First-principles data

Within r²SCAN, Ti$_{2}$WAl$_{5}$ (Pmm2) is found to have a room-temperature resistivity of 39.8 uOhm cm.